| Formula | Symmetry | System | Method | Result |
|---|---|---|---|---|
| ordered Sr0.5Ca0.5RuO3 | I-42m | - | DFT-PBEsol | ΔHf -1.90 eV atom⁻¹ |
| (100)-oriented Ge5Si surface | Imm2 | H-terminated 6.1 Å slab | DFT (r2SCAN) | electron affinity 3.27 eV |